Calculated properties

A free-standing (11$\bar{2}$0) slab, 0.61 nm thick, of trigonal Cu$_2$Al$_3$ in P$\bar{3}$m1, no. 164 (3 atomic layers) was studied in PBEsol on rescaled r2SCAN geometries (remark: this method missed its lab check on elements' work functions), where its work function equals 4.60 eV.
A free-standing 1.86 nm thick (100) film of ScAl in Pm-3m (11 atomic layers, both faces Al-terminated) was studied in RPBE on rescaled r2SCAN geometries (remark: this method missed its lab check on elements' work functions), where its work function equals 3.74 eV.
Within rev-vdW-DF2, CH$_3$O overlayer on Ti$_5$Si$_3$(0001) with both Si and Ti exposed (1.44 nm² cell) (remark: the surface itself rearranges; the program warned about an electronic state) is found to have a work function (9.7 per nm²) of 2.82 eV and a mean Bader charge per adsorbate (9.7 per nm²) of -0.69 e.
Ag(111) + 6.9 H/nm² (adsorbed on the bare surface) (0.86 nm² cell) was studied in rev-vdW-DF2//r2SCAN+rVV10 (remark: r2SCAN+rVV10 missed its lab check on level shifts), where its work function equals 4.91 eV and its change in work function from the unmodified surface equals 0.17 eV.
A free-standing (100) slab, 1.67 nm thick, of cubic PtAl$_2$ (platinum dialuminide) in Fm$\bar{3}$m, no. 225 (11 atomic layers, both faces Al-terminated) was studied in r²SCAN (remark: this method missed its lab check on elements' work functions), where its work function equals 3.95 eV.
initially bare Rh(111), after adsorbing 1.3 Br per nm² (0.75 nm² cell) was studied in RPBE//r2SCAN+rVV10 (remark: its electronic state is in doubt; r2SCAN+rVV10 missed its lab check on level shifts; r2SCAN+rVV10's magnetism here may be an artefact), where its work function equals 4.80 eV and its change in work function from the unmodified surface equals -0.18 eV.
Within rev-vdW-DF2, iridium (100) substrate carrying an adsorbed layer of atomic fluorine (1.19 nm² cell) (remark: a forced packing, past saturation) is found to have a work function (23.5 per nm²) of 8.17 eV and a mean Bader charge per adsorbate (23.5 per nm²) of -0.44 e.
Within rev-vdW-DF2, an adlayer of atomic Cu on Al/Cu-terminated η2-CuAl(001) (axes b < c < a) (1.23 nm² cell) is found to have a work function (0.8 per nm²) of 4.26 eV, a mean Bader charge per adsorbate (0.8 per nm²) of -0.80 e, a work function (8.1 per nm²) of 4.90 eV, a mean Bader charge per adsorbate (8.1 per nm²) of -0.54 e, a work function (20.3 per nm²) of 4.79 eV and a mean Bader charge per adsorbate (20.3 per nm²) of -0.21 e.
A free-standing [010] nanowire (d = 1.36 nm) of orthorhombic TiSi (titanium monosilicide) in Pnma, no. 62 (36 atoms per repeat, as Ti18Si18) was studied in r²SCAN (remark: this method missed its lab check on elements' work functions; magnetic here, unlike the bulk, perhaps spuriously), where its work function equals 3.94 eV.
A free-standing 0.99 nm diameter [110] nanowire of Co in Fm-3m (18 atoms per repeat) was studied in r2SCAN on rescaled PBEsol geometries (remark: this method missed its lab check on elements' work functions), where its work function equals 4.50 eV.
Within r²SCAN, a free-standing (001) slab, 2.85 nm thick, of tetragonal TaP (tantalum phosphide) in I4$_1$md, no. 109 (20 atomic layers, unlike faces with the top one Ta-terminated) (remark: this method missed its lab check on elements' work functions; magnetic here, unlike the bulk, perhaps spuriously) is found to have a work function (mean of the top and bottom faces) of 4.76 eV.
a rearranged form of bare C54-TiSi2(001), after adsorbing 15.3 Br per nm² (1.57 nm² cell) was studied in RPBE//r2SCAN+rVV10 (remark: a lower structure may exist; a rebuilt layer, which a real surface needn't reach; r2SCAN+rVV10's magnetism here may be an artefact), where its work function equals 4.58 eV and its change in work function from the unmodified surface equals 0.28 eV.
Within r²SCAN, a free-standing [110] nanowire (d = 0.48 nm) of tetragonal Mo$_2$N (dimolybdenum nitride) in I4$_1$/amd, no. 141 (9 atoms per repeat, as Mo6N3) (remark: this method missed its lab check on elements' work functions; partly reconstructed from the ideal cut; magnetic here, unlike the bulk, perhaps spuriously; counted from a Fermi level inside its gap) is found to have a work function of 3.83 eV.
Within RPBE on rescaled r2SCAN geometries, a free-standing (100) slab, 0.23 nm thick, of cubic HfN (hafnium mononitride) in Fm$\bar{3}$m, no. 225 (1 atomic layer) (remark: this method missed its lab check on elements' work functions) is found to have a work function of 3.76 eV.
A free-standing (110) slab, 1.87 nm thick, of cubic TaN (tantalum mononitride) in Fm$\bar{3}$m, no. 225 (12 atomic layers) was studied in r²SCAN (remark: this method missed its lab check on elements' work functions; magnetic here, unlike the bulk, perhaps spuriously), where its work function equals 4.25 eV.
A free-standing 1.07 nm thick (100) film of Al2Sc in Fd-3m (11 atomic layers, both faces Al-terminated) was studied in RPBE on rescaled r2SCAN geometries (remark: this method missed its lab check on elements' work functions), where its work function equals 4.14 eV.
Within RPBE on rescaled r2SCAN geometries, a free-standing 1.12 nm thick (111) film of RuAl in Pm-3m (13 atomic layers, both faces Al-terminated, with 6.5 F atoms/nm² adsorbed in an ordered layer on the top face) (remark: this method missed its lab check on elements' work functions) is found to have a work function (mean of the top and bottom faces) of 4.90 eV.
A free-standing [100] nanowire (d = 0.94 nm) of cubic OsSi (osmium monosilicide) in Pm$\bar{3}$m, no. 221 (16 atoms per repeat, as Os8Si8) was studied in r²SCAN (remark: this method missed its lab check on elements' work functions; magnetic here, unlike the bulk, perhaps spuriously), where its work function equals 4.67 eV.
Within rev-vdW-DF2, a layer of adsorbed Al(CH$_3$) on the Al/Cu-terminated (101) facet of θ-CuAl$_2$ (1.41 nm² cell) is found to have a work function (10.7 per nm²) of 4.26 eV and a mean Bader charge per adsorbate (10.7 per nm²) of 0.32 e.
A free-standing (010) slab, 0.67 nm thick, of orthorhombic NiSi (nickel monosilicide) in Pnma, no. 62 (4 atomic layers, with 3.5 Cl atoms/nm² adsorbed in an ordered layer on the top face) was studied in RPBE on rescaled r2SCAN geometries (remark: this method missed its lab check on elements' work functions), where its work function (mean of the top and bottom faces) equals 4.86 eV.
an adlayer of CH3O on Al-terminated Ni2Al3(10-11) (1.21 nm² cell) was studied in rev-vdW-DF2, where its work function (0.8 per nm²) equals 3.59 eV, its mean Bader charge per adsorbate (0.8 per nm²) equals -0.94 e, its work function (2.5 per nm²) equals 3.14 eV, its mean Bader charge per adsorbate (2.5 per nm²) equals -0.95 e, its work function (4.1 per nm²) equals 2.83 eV and its mean Bader charge per adsorbate (4.1 per nm²) equals -0.96 e.
A free-standing [100] nanowire (d = 0.63 nm) of orthorhombic Cu$_3$Al in Pmmn, no. 59 (with the a axis shorter than b, 11 atoms per repeat, as Al3Cu8) was studied in r²SCAN (remark: this method missed its lab check on elements' work functions), where its work function equals 3.99 eV.
Within r2SCAN+rVV10, Au(100) + 3.0 I/nm² (adsorbed on the bare surface) (1.34 nm² cell) (remark: this method missed its lab check on level shifts) is found to have a work function of 5.15 eV and a change in work function from the unmodified surface of 0.03 eV.
Nb(110) + 26.1 H/nm² (adsorbed on the bare surface) (0.92 nm² cell) was studied in rev-vdW-DF2//r2SCAN+rVV10 (remark: r2SCAN+rVV10 missed its lab check on level shifts), where its work function equals 4.56 eV and its change in work function from the unmodified surface equals -0.16 eV.